Simulation summary

compound  space group  case  theory  remark  result
α-Al2O3  R-3c  interstitial O, charge -1, spin 1/2, about C2 symmetry, nucleus: Al with 7 O at 1.85 to 2.14 Å, 1.85 Å from the atom with the most spin, mean of 2 alike  DD-PBE0 on HSE06 geometries  this charge is never the stable one; the isotropic part lacks core polarization  isotropic ²⁷Al hyperfine coupling a -35.9 MHz; axial ²⁷Al hyperfine coupling b (A∥ = a + 2b) 0.87 MHz
O₂ adsorbed at the a-Si₃N₄ surface with 4.3 nm⁻² NH₂ and 4.3 nm⁻² NH  -  non-dissociative adsorption, θ = 0.86 nm⁻²  ωB97M-V//r2SCAN+rVV10  not checked against measurements; one small patch, and a learned potential made the glass; the surface is metastable, as it has a lower form; at best metastable, as a reacted form is lower in r2SCAN+rVV10  adsorption energy (negative if bound) -0.17 eV
cubic calcium difluoride  -  vacancy-hydrogen pair (V_Ca–Hᵢ), charge -1, atom: F with 1 H at 1.11 Å, 1 F at 2.26 Å and 3 Ca at 2.48 to 2.53 Å, 1.1 Å from the defect  r²SCAN  -  Bader charge of F (ground state) -0.81 e; change in the Bader charge of F (from the perfect crystal) 0.04 e
elementary step SiCl₃F* + * → SiCl₃* + F* on tetragonal MoSi₂(112) with Si termination  -  -  rev-vdW-DF2  -  F-Si distance in the transition state (breaking bond) 1.76 Å; magnitude of the transition state's imaginary frequency (rigid slab) 138 cm-1; net Bader charge on the adsorbate in the transition state -0.47 e; zero-point correction to the forward barrier -0.04 eV
lanthanum-doped HfO₂/SiO₂ on (001) silicon  -  O atom (bonded to 2 Si at 1.64 to 1.70 Å with an angle of 128°; 3.2 Å from the defect's centre; 1.4 Å into the amorphous SiO2 from the Si/SiO2 interface at the channel's upper face) at a Si dangling bond (backed by three Si) (charge -1; 0.4 Å into the Si from the Si/SiO2 interface at the channel's upper face) in a stack  HSE06 ΔSCF  atoms' shifts narrowly missed their lab check; one small model of the interface  core-level O 1s binding-energy shift (relative to the mean line inside the amorphous SiO2 on the channel's upper face without the defect) -1.35 eV
reaction (1/4) Mo₄F₂₀(cr) → MoF₅(g)  -  molecular crystal, space group C2/m, Z = 1 in the primitive cell  r2SCAN-D4//rev-vdW-DF2  the same calculation in rev-vdW-DF2 missed its lab check on differences between like compounds  static sublimation energy (no vibrations) 116.4 kJ/mol; sublimation enthalpy at 298 K 111.3 kJ/mol
fluorinated (111)-oriented slab of bixbyite Y₂O₃ with 3.1 × 10¹⁴ fluorine atoms per cm²  -  top Y atom (originally bonded to 3 O and 3 F) carrying 3 hfac (the surface has 3 F fewer), 1.94 nm² surface cell  r2SCAN+rVV10  a state may be metastable  Bader charge of the Y atom 2.19 e; total Bader charge of the ligands -2.75 e; outward displacement of the Y atom 0.23 Å; length of the Y atom's shortest bond to the surface 2.13 Å; number of the Y atom's remaining bonds to the surface 3
Cu(111) (clean surface)  -  full inhibitor layer of octylphosphonic acid (bound by OctPO3H2 → PC8H18O3* + ½ H2), grafting density 5.4 molecules/nm², 1.48 nm² simulation cell  optB88-vdW//r2SCAN+rVV10  r2SCAN+rVV10 missed its lab check on layers' densities and losses  mean reaction energy per molecule -2.07 eV; reaction energy of putting back the most weakly held molecule -1.97 eV
extra Cs atom in OSG (SiCOH) in which one quarter of the bridges are CH₂  -  EF − E_VBM = Eg/2  PBEsol on r2SCAN geometries  not checked against measurements; the glass is a bond-switching model  most stable charge state 1 e
a-InGaZnO (In:Ga:Zn = 1:2:1) with one O atom replaced by F  -  at an O site with original Ga–O bond lengths of 1.82, 1.85 and 2.09 Å  HISS  a learned potential made the glass; not checked against measurements; one site in one model  reaction energy of filling the O vacancy (negative if favourable) (from ½F2, charge 0 when empty and +1 when filled, Fermi level at the conduction band minimum) -3.87 eV; reaction energy of filling the O vacancy (negative if favourable) (from ½F2, charge +2 when empty and +1 when filled, Fermi level at the conduction band minimum) -5.75 eV
amorphous InGaZnO_x (In/Ga/Zn molar ratio 3/2/1)  -  O atom (bonded to 2 In, 1 Ga and 1 Zn; 3.03 Å from the defect) at interstitial H (charge -1; as H on metal; nearest metals In at 1.9 Å, In at 2.0 Å, Ga at 2.8 Å, Ga at 3.0 Å and In at 3.5 Å)  r²SCAN  not checked against measurements; a learned potential made the glass; the structure isn't a minimum in HSE06; usually not the lowest form at this charge; without the cell's charged background, about 0.2 eV higher per unit of positive charge; with the core hole its sign may differ  initial-state O 1s binding-energy shift (relative to its element's mean in the defect-free film) 0.19 eV; initial-state O 1s binding-energy shift (relative to the same atom without the defect) 0.03 eV
aqueous equilibrium [SiO(OH)3]⁻ + HF ⇌ [SiF(OH)4]⁻  -  -  r2SCAN-D4/SMD//B3LYP-D4 with no outer waters  not checked against measurements, and ωB97M-V/SMD's mean absolute error on binding constants is 8.1 log units  log10 of the equilibrium constant at 25 °C 10.1
La/Nb-codoped ZrO₂ in the antipolar Pbca phase, 6.25 cation% La and 6.25 cation% Nb  -  no applied stress, one SQS realization with cell contents Zr₂₈La₂Nb₂O₆₄  GGA-PBEsol  not checked against measurements  energy relative to the polar Pca21 phase -9.9 meV per formula unit
bare cubic TaN(100), distorted  -  O atom (bonded to H and C, and to Ta of the surface) of intact adsorbed HCOOH, coverage 0.65 per nm²  RPBE ΔSCF on r2SCAN+rVV10 geometries  its lab check passed, but had no case like this; the thin slab distorts; the surface is metastable, as it has a lower form; the slab is probably too thin, so it may be 0.4 eV off; at best metastable, as a reacted form is lower  core-level O 1s binding energy (from the Fermi level, calibrated to one measured line) 533.50 eV
in-layer W interstitial defect in free-standing ML 2H-WSe₂  -  -  rev-vdW-DF2  the same atoms are lower as another defect; not checked against measurements  binding energy of the free neutral atom to the sheet (positive if bound) 3.14 eV
wurtzite GaN  P63mc  Rh on Ga's site, net spin 0 μB at charge +2 and 1 μB at charge +1  HISS + one-dimensional multiphonon theory with HSE06 coupling  such values missed their lab check badly, and real capture can be far faster  direct multiphonon capture cross-section at 300 K (hole capture at charge +1) 1.8e-17 cm²
polar orthorhombic (Pca21) Hf₀.₅Zr₀.₅O₂ with Ti on 6.25% of the cation sites  -  (001) film, equibiaxial strain 0%, one SQS realization, cell contents Hf₁₅Zr₁₅Ti₂O₆₄  r2SCAN+rVV10  -  effective coordination number of Ti 5.9; mean bond length of Ti 2.015 Å; effective coordination number of Hf 6.8; mean bond length of Hf 2.130 Å; effective coordination number of Zr 6.7; mean bond length of Zr 2.143 Å
hydrogenation of the surface acac ligand to Hacac* by H₂O*, leaving OH*, on Ru(101̄5)  -  Hacac: acetylacetone (enol), acac: acetylacetonate  rev-vdW-DF2  this method missed its lab check  activation barrier from the separately adsorbed reactants 0.47 eV
6-layer stack of InSe in AbbA BccB CaaC AbbA BccB CaaC stacking  -  sites labeled bottom to top, uppercase for anions and lowercase for cations  r2SCAN+rVV10  not checked against measurements  share of the conduction band minimum on layer 5 from the bottom 18 %; share of the conduction band minimum on layer 6 from the bottom 11 %
amorphous InGaZnO_x (In/Ga/Zn molar ratio 1/1/4)  -  O atom (bonded to 1 In, 1 Ga and 1 Zn; to 1 In, 1 Ga and 2 Zn without the defect; 1.62 Å from the defect) at interstitial H (charge +1; as a hydroxyl; nearest metals Zn at 2.3 Å, Ga at 2.4 Å, Ga at 2.7 Å, Zn at 2.8 Å and Zn at 3.2 Å)  r²SCAN  not checked against measurements; a learned potential made the glass; includes a lasting rearrangement of the glass; without the cell's charged background, about 0.2 eV higher per unit of positive charge; with the core hole its sign may differ  initial-state O 1s binding-energy shift (relative to its element's mean in the defect-free film) 0.02 eV; initial-state O 1s binding-energy shift (relative to the same atom without the defect) -0.29 eV
gas-phase MoOCl₄···Si(OCH₃)(OSiH₃)₃ reactant complex leading to MoO(OSi(OSiH₃)₃)Cl₃ + CH₃Cl  -  singlet; second reactant: a molecular model of a methoxy group; surface modeled: silica  ωB97X-D3(BJ)  -  C-Cl distance (bond that the reaction forms) 3.21 Å; C-Cl Mayer bond order (bond that the reaction forms) 0.00
Pd_5 on clean monoclinic HfO₂(1̄11)  -  no chemical reaction with the support  GGA-PBEsol  the same calculation in r2SCAN+rVV10 missed its lab check  energy of the heaped or upright form less the flat-lying form -0.77 eV
elementary step CH₃CH₂CH₂C* + * → CH₃CH₂CHC* + H* on CoSi₂(111) with Si termination  -  -  r2SCAN+rVV10//rev-vdW-DF2  the same calculation in rev-vdW-DF2 missed its lab check  activation barrier from the adsorbed reactant 0.84 eV
pair of neutral Zr and Pd atoms in vacuum  -  lowest state identified, negative values mean the palladium end is negative  scalar-relativistic r2SCAN  -  dipole moment (2.2 Å apart) -2.63 D
polar orthorhombic (Pca21) Hf₀.₅Zr₀.₅O₂ with Ce on 6.25% of the cation sites  -  (001) film, -2% biaxial strain, Hf₁₅Zr₁₅Ce₂O₆₄ SQS cell, homogeneous polarization switching via the tetragonal phase  r²SCAN  not checked against measurements  switching barrier 51.9 meV per formula unit; energy of the reversed state relative to the start, with the dopants left in place 2.7 meV per formula unit; spontaneous polarization (half the charge switched along c) 55.8 μC/cm²
a-InGaZnO₄ (low density, 5.24 g/cc)  -  O atom (bonded to 2 In and 2 Zn; 3.82 Å from the defect) at an O vacancy (charge 0; the missing O was bonded to 1 In, 1 Ga and 1 Zn; nearest metals Ga at 1.5 Å, In at 1.9 Å, Zn at 3.0 Å, Zn at 3.4 Å and Zn at 3.7 Å)  HSE06 on r2SCAN geometries  such values missed their lab check; a learned potential made the glass  quadrupole coupling C_Q of ¹⁷O 3.73 MHz
monoclinic zirconium oxide  -  osmium replacing zirconium (OsZr), net magnetization 1 μB (q = -3), 0 μB (q = -4), metastable geometry for q = -3  DD-r2SCAN  one charge is never the lowest (negative U); such barriers missed their lab check, and real ones can be far lower  classical capture barrier from the configuration-coordinate curves (electron capture at charge -3) 0.07 eV; Marcus capture barrier (electron capture at charge -3) 0.07 eV
RP-type layered perovskite Sr₃Ti₂O₇  -  (001) film clamped to the lattice of SrVO3, space group Ccce, the ideal Ruddlesden-Popper cell's axes a ≤ b  GGA-PBEsol  the same calculation in PBEsol on the r2SCAN+rVV10 structure missed its lab check  optical permittivity along a 5.59; optical permittivity along b 5.59; optical permittivity along c 5.21
otherwise H-covered Si(001)-2×1 with unrebonded SB steps  -  reaction Si3H8(g) → Si2H5* + SiH3* (dissociative adsorption) at two neighbouring atoms of a step's edge (bare Si and bare Si), 4.73 nm² cell  r2SCAN+rVV10  -  length of the new Si-Si bond in the product (shorter of two) 2.34 Å; length of the new Si-Si bond in the product (longer of two) 2.35 Å
AlH2 adsorbed on Al-terminated Al3Ti(110)  -  -  rev-vdW-DF2  this method missed its lab check  formation energy (against Al(s) and H2(g)) -0.35 eV
gas-phase dissociation TiCpF⁺ → TiCp + F⁺  -  -  ωB97M-V//ωB97X-D3(BJ)  not checked against measurements; a ground state's spin is unsure  dissociation energy at 0 K 17.76 eV
acid dissociation [MoO(OH)₃(H₂O)] ⇌ [MoO(OH)₄]⁻ + H⁺ in water  -  -  ωB97M-V/SMD//B3LYP-D4 with 12 explicit outer waters  this method missed its lab check; the method's mean absolute error on like measurements is 1.6 log units  pKa at 25 °C 4.3; standard Gibbs energy of reaction at 25 °C 24.8 kJ/mol